At the vdW-DF-cx level, Ca2PdH4 (space group I4/mmm) shows a hole eff. mass (directional harmonic avg.) of 0.961 m0.
At the MGGAC level, K₅H₄F (space group Immm) (remark: doubtful) shows a hole eff. mass (directional harmonic avg.) of 2.000 m0.
At the r2SCAN+D3(BJ) level, a 2D slab of Sn₄PtS₅Se₅ (space group Cm) (layer count 1) shows a hole eff. mass (directional harmonic avg.) of 0.489 m0.
According to MS0, Ga₂SnI₆ (space group R3) has a hole eff. mass (directional harmonic avg.) of 1.230 m0.